First-principles data

Q: What does PBE0-D3(BJ)//ωB97X-D3(BJ) give for the gas-phase protolysis Zr(CH3O)2Cl2 + CH3OH → Zr(CH3O)3Cl + HCl (remark: the same calculation in ωB97M-V missed its lab check on transition metals' reaction enthalpies)?
A: The enthalpy of reaction at 298 K is 27.1 kJ/mol.

Task: estimate the PW6B95-D3(BJ)//ωB97X-D3(BJ) result for the exchange reaction HfHI₃(g) + SiH₄(g) → HfH₂I₂(g) + SiH₃I(g) (remark: not checked against measurements).
Answer: enthalpy of reaction at 298 K 126.3 kJ/mol

Task: estimate the CCSD(T)//ωB97X-D3(BJ) result for the exchange reaction ReF₆(g) + SiH₂I₂(g) → ReF₅I(g) + SiH₂FI(g) (remark: not checked against measurements; strong spin-orbit coupling is left out).
Answer: enthalpy of reaction at 298 K -59.0 kJ/mol

Q: What does PBE0-D3(BJ)//ωB97X-D3(BJ) give for the gas-phase protolysis TiBr2Cl2 + HCl → TiBrCl3 + HBr (remark: the same calculation in ωB97M-V missed its lab check on transition metals' reaction enthalpies)?
A: The enthalpy of reaction at 298 K is 1.3 kJ/mol.

Task: estimate the CCSD(T)//ωB97X-D3(BJ) result for the gas-phase reaction between OsO₄ and N₂H₄ yielding the addition product OsO₃(NH₂NH)(OH) (remark: not checked against measurements; a species has a lower, rearranged form).
Answer: enthalpy of reaction at 298 K 54.4 kJ/mol

Task: estimate the PW6B95-D3(BJ)//ωB97X-D3(BJ) result for the gas-phase protolysis HfH2F2 + H2 → HfH3F + HF (remark: the same calculation in ωB97M-V missed its lab check on transition metals' reaction enthalpies).
Answer: enthalpy of reaction at 298 K 233.0 kJ/mol

Q: What does PBE0-D3(BJ)//ωB97X-D3(BJ) give for the exchange reaction RuOF₄(g) + SiH₂I₂(g) → RuOF₃I(g) + SiH₂FI(g) (remark: not checked against measurements)?
A: The enthalpy of reaction at 298 K is -125.6 kJ/mol.

Q: What does PBE0-D3(BJ)//ωB97X-D3(BJ) (ωB97X-V for some structures) give for the gas-phase reaction Ru(C6H6) + Si(OH)(NH2)3 → RuH(OSi(NH2)3)(C6H6) (second reactant: a molecular model of a silanol on nitride; surface modeled: silicon nitride) (remark: not checked against measurements; the new group bends back onto the metal, which a surface may not allow)?
A: The enthalpy of reaction at 298 K is -217.7 kJ/mol.

Q: What does r²SCAN-D4//ωB97X-D3(BJ) give for the gas-phase silylation reaction VOCl₃ + SiHCl₃ → VO(SiCl₃)Cl₂ + HCl (remark: not checked against measurements; a species has a lower, rearranged form)?
A: The enthalpy of reaction at 298 K is 125.3 kJ/mol.

Task: estimate the PW6B95-D3(BJ)//ωB97X-D3(BJ) result for oxygen atom transfer between RhH(PF₃)₃ and N₂O to give RhH(O)(PF₃)₃ and N₂ in the gas phase (remark: the same calculation in ωB97M-V missed its lab check on transition metals' reaction enthalpies; a species has a lower, rearranged form; a species is a high-lying triplet, not what would really form).
Answer: enthalpy of reaction at 298 K 21.3 kJ/mol

Task: estimate the PBE0-D3(BJ)//ωB97X-D3(BJ) result for the exchange reaction NbHCl₄(g) + SiH₄(g) → NbH₂Cl₃(g) + SiH₃Cl(g) (remark: not checked against measurements).
Answer: enthalpy of reaction at 298 K 46.7 kJ/mol

Q: What does PW6B95-D3(BJ)//ωB97X-D3(BJ) give for the gas-phase abstraction NbH3Cp2 + O → NbH2Cp2 + OH (remark: the same calculation in ωB97M-V missed its lab check on transition metals' reaction enthalpies)?
A: The enthalpy of reaction at 298 K is -172.6 kJ/mol.

Q: What does CCSD(T)//PBE0-D3(BJ) give for the gas-phase reaction CH3CH2NCH2 → C2H4 + CH2NH (remark: not checked against measurements)?
A: The reaction enthalpy at 298 K is 87.4 kJ/mol.

Task: estimate the PW6B95-D3(BJ)//ωB97X-D3(BJ) result for the gas-phase protolysis MnCp2 + CH3CH2OH → Mn(CH3CH2O)Cp + CpH (remark: the same calculation in ωB97M-V missed its lab check on transition metals' reaction enthalpies; a ground state's spin is unsure).
Answer: enthalpy of reaction at 298 K 44.2 kJ/mol

Task: estimate the ωB97M-V//ωB97X-D3(BJ) result for the gas-phase oxidative addition MoHCp(CO)2 + H2O → MoH2Cp(OH)(CO)2 (remark: this method missed its lab check on transition metals' reaction enthalpies).
Answer: enthalpy of reaction at 298 K -38.3 kJ/mol, molar Gibbs energy change on reaction at 100 °C and a pressure of 1 bar 18.4 kJ/mol, molar Gibbs energy change on reaction at 200 °C and a pressure of 1 bar 33.4 kJ/mol, molar Gibbs energy change on reaction at 300 °C and a pressure of 1 bar 48.2 kJ/mol and molar Gibbs energy change on reaction at 400 °C and a pressure of 1 bar 62.7 kJ/mol

Task: estimate the ωB97M-V//ωB97X-D3(BJ) result for the gas-phase protolysis W((CH3)3CN)2(N(CH3)2)2 + HCOOH → W((CH3)3CN)2(N(CH3)2)(HCOO) + HN(CH3)2 (remark: this method missed its lab check on transition metals' reaction enthalpies).
Answer: enthalpy of reaction at 298 K -37.6 kJ/mol, molar Gibbs energy change on reaction at 100 °C and a pressure of 1 bar -36.0 kJ/mol, molar Gibbs energy change on reaction at 200 °C and a pressure of 1 bar -36.0 kJ/mol, molar Gibbs energy change on reaction at 300 °C and a pressure of 1 bar -36.2 kJ/mol and molar Gibbs energy change on reaction at 400 °C and a pressure of 1 bar -36.3 kJ/mol

Task: estimate the PBE0-D3(BJ)//ωB97X-D3(BJ) result for the homogeneous gas-phase protolytic reaction between SiClI₂CH₃ and HI producing SiClI₃ and CH₄.
Answer: enthalpy of reaction at 298 K -58.2 kJ/mol

Q: What does PBE0-D3(BJ)//ωB97X-D3(BJ) give for the gas-phase ligand exchange Mo(CH2CHCH2)Cp(CO)2 + BCl3 → MoCpCl(CO)2 + BCl2CH2CHCH2 (remark: not checked against measurements)?
A: The enthalpy of reaction at 298 K is 86.3 kJ/mol.

Q: What does ωB97M-V//ωB97X-D3(BJ) give for the gas-phase oxidative addition of H₂ to Mo(CH₂CHCHCH₂)₂ to form MoH₂(CH₂CHCHCH₂)₂ (remark: this method missed its lab check on transition metals' reaction enthalpies)?
A: The enthalpy of reaction at 298 K is -106.1 kJ/mol, the molar Gibbs energy change on reaction at 100 °C and a pressure of 1 bar is -51.9 kJ/mol, the molar Gibbs energy change on reaction at 200 °C and a pressure of 1 bar is -37.1 kJ/mol, the molar Gibbs energy change on reaction at 300 °C and a pressure of 1 bar is -22.2 kJ/mol and the molar Gibbs energy change on reaction at 400 °C and a pressure of 1 bar is -7.3 kJ/mol.

Task: estimate the PBE0-D3(BJ)//ωB97X-D3(BJ) result for the gas-phase ligand exchange HfH3Cl + BH3 → HfH4 + BH2Cl (remark: not checked against measurements).
Answer: enthalpy of reaction at 298 K 121.8 kJ/mol

Task: estimate the PW6B95-D3(BJ)//ωB97X-D3(BJ) result for the gas-phase oxidative addition TaHCp2 + N2H4 → TaH(NH2)2Cp2 (remark: the same calculation in ωB97M-V missed its lab check on transition metals' reaction enthalpies; strong spin-orbit coupling is left out).
Answer: enthalpy of reaction at 298 K -262.3 kJ/mol

Task: estimate the ωB97M-V//ωB97X-D3(BJ) result for the gas-phase protolysis WOF4 + (CH3)2NNH2 → WO(CH3N(CH3)NH)F3 + HF (remark: this method missed its lab check on transition metals' reaction enthalpies).
Answer: enthalpy of reaction at 298 K 2.2 kJ/mol, molar Gibbs energy change on reaction at 100 °C and a pressure of 1 bar 15.3 kJ/mol, molar Gibbs energy change on reaction at 200 °C and a pressure of 1 bar 18.7 kJ/mol, molar Gibbs energy change on reaction at 300 °C and a pressure of 1 bar 22.0 kJ/mol and molar Gibbs energy change on reaction at 400 °C and a pressure of 1 bar 25.1 kJ/mol

Task: estimate the ωB97M-V//ωB97X-D3(BJ) result for the gas-phase protolysis W(NH2)3Cl2 + NH3 → W(NH2)4Cl + HCl (remark: this method missed its lab check on transition metals' reaction enthalpies; strong spin-orbit coupling is left out).
Answer: enthalpy of reaction at 298 K 50.2 kJ/mol, molar Gibbs energy change on reaction at 100 °C and a pressure of 1 bar 50.2 kJ/mol, molar Gibbs energy change on reaction at 200 °C and a pressure of 1 bar 49.7 kJ/mol, molar Gibbs energy change on reaction at 300 °C and a pressure of 1 bar 49.0 kJ/mol and molar Gibbs energy change on reaction at 400 °C and a pressure of 1 bar 48.0 kJ/mol

Q: What does r²SCAN-D4//ωB97X-D3(BJ) give for the gas-phase protolysis Mo(CH2CHCH2)Cp(CO)2 + H2O2 → Mo(OOH)Cp(CO)2 + CH3CHCH2 (remark: the same calculation in ωB97M-V missed its lab check on transition metals' reaction enthalpies)?
A: The enthalpy of reaction at 298 K is 15.0 kJ/mol.